Simulation summary

Q: What does PBEsol+DMFT give for CoPt2Ni3 (space group Pmmm, #47) (pressurized to 4 GPa)?
A: The maximum PM-phase persistent d-shell moment is 1.371 μB, the largest instantaneous d-shell magnetic moment is 1.811 μB and the quasiparticle mass enhancement is 2.469.

Q: What does MGGAC give for moganite (SiO2) (space group C2/c) (-1.5% uniaxial strain along [100])?
A: The CBM effective mass is 0.50 m_e.
In the lab, SiO2 (amorphous) shows an electron mass of 0.5 m_e (film, tunnelling effective mass, thermally grown thin oxide, Fowler-Nordheim tunnelling).

Task: estimate the DFT-r2SCAN result for HgSnSTe (space group P4/mmm, #123) (lattice parameters set to PbSnSTe values).
Answer: electronic DOS in a window of about ±0.2 eV centered on the Fermi energy 0.285 states/eV per atom and average v_F 7.420 10⁵ m/s

Task: estimate the DFT-PBEsol result for Ca2Sc2O5 (space group C2/m, #12) (remark: doubtful).
Answer: harmonic average of the effective mass of holes over crystal directions 1.398 m_e

Q: What does LDA+SOC give for SnMo3Se3Te5 (space group P3m1, #156)?
A: The electronic DOS in a window of about ±0.4 eV centered on the Fermi energy is 0.253 states/eV per atom.

Task: estimate the vdW-DF-cx result for PdGa5 (space group I4/mcm, #140) (shear strain of +4.5% between the [110] and [001] directions).
Answer: electronic DOS in a window of about ±0.4 eV centered on the Fermi energy 0.270 states/eV per atom

Task: estimate the HSE06+D3(BJ) result for Mo4ReS9Te (space group Cm, #8) (biaxial ε_∥ = -1.6%, (001) plane).
Answer: theoretical VBM–CBM gap 0.00 eV

Task: estimate the DFT-PBEsol result for lanthanum lutetium oxide (space group P3m1, #156) (biaxial ε_∥ = -0.8%, (11-20) plane).
Answer: CBM effective mass 1.07 m_e

Task: estimate the DFT (LDA) result for Sr3Zn4Si2 (space group C2/m, #12).
Answer: E_f -0.33 eV atom⁻¹

Task: estimate the DFT-PBEsol result for NbRu2Zn (space group Fm-3m, #225).
Answer: incompressibility 242 GPa

Q: What does PBEsol+D3 give for BaSr4O5 (space group C2/m, #12) (remark: doubtful)?
A: The harmonic average of the effective mass of holes over crystal directions is 1.284 m_e.

Task: estimate the SevenNet-0 (machine-learned potential) result for MgHfSi2O7 (space group C2, #5).
Answer: Voigt–Reuss–Hill shear modulus 62.69 GPa, Young's modulus E in the Hill approximation 163.8 GPa, Poisson's ratio (Voigt–Reuss–Hill average) 0.306, longitudinal sound velocity v_l (polycrystalline) 6.866 km s⁻¹, isotropic aggregate V_S 3.627 km s⁻¹ and θ_D from elastic constants 531.0 K

Q: What does DFT-PBEsol give for In2AlP3 (space group Imm2)?
A: The CBM effective mass is 0.11 m_e.

Q: What does DFT-PBEsol give for BaFeSO6 (space group P312, #149)?
A: The atomic volume is 12.4 Å³ per atom.

Q: What does PET-OMat-S+D3(BJ) (machine-learned potential) give for Hg3S2Se (space group P63mc, #186) (biaxial ε_∥ = +3%, (0001) plane)?
A: The energy difference ΔE with respect to the unstrained lattice is 12.21 meV/atom and the avg. in-plane stress (+ = tension) is 2.333 GPa.

Task: estimate the DFT-PBEsol result for lithium hexafluoroantimonate (space group Fm-3m, #225).
Answer: Voigt–Reuss–Hill shear modulus 16.33 GPa, Young's modulus E in the Hill approximation 41.97 GPa, second-order elastic constant C11 60.81 GPa, second-order elastic constant C12 18.37 GPa and second-order elastic constant C44 13.70 GPa

Task: estimate the DFT-r2SCAN result for Nb4Ga3 (space group P6/mmm, #191).
Answer: second-order elastic constant C33 344.6 GPa, second-order elastic constant C44 87.69 GPa, Poisson's ratio (Voigt–Reuss–Hill average) 0.302, longitudinal sound velocity v_l (polycrystalline) 5.719 km s⁻¹, isotropic aggregate V_S 3.043 km s⁻¹ and θ_D from elastic constants 398.5 K

Task: estimate the optB88-vdW result for Sc4SiPS2 (space group Cccm, #66) (remark: doubtful: it includes the strain energy of another functional's geometry).
Answer: E − E(I-4m2 ordering) 1.808 meV/atom

Q: What does DFT-PBEsol give for RhCo2Ni9 (space group P4/mmm, #123)?
A: The magnetic moment is 0.83 μB/atom.

Q: What does HSE06+D3(BJ) give for gallium(III) sulfide (space group R-3m, #166) (pressurized to 3 GPa)?
A: The theoretical E_g^dir is 1.361 eV.
Measurements on Ga2S3 (Cc) at ambient pressure find a band gap of 2.8 eV.

Q: What does HSE06+D3 give for TiPt2SSe5 (space group Cm, #8)?
A: The theoretical E_g^dir is 1.215 eV.

Task: estimate the HSE06+D3(BJ) result for Zr2SSe3 (space group P-1) (on the lattice of Sn2SSe3).
Answer: theoretical E_g^dir 1.159 eV

Q: What does DFT-r2SCAN give for V2WSiGe5 (space group P1, #1)?
A: The electronic DOS in a window of about ±0.2 eV centered on the Fermi energy is 0.440 states/eV per atom.

Task: estimate the CHGNet 0.3.0 (machine-learned potential) result for BaLaNiSbO6 (space group Cm, #8).
Answer: lowest zone-centre optic mode frequency (negative when imaginary) 62.93 cm-1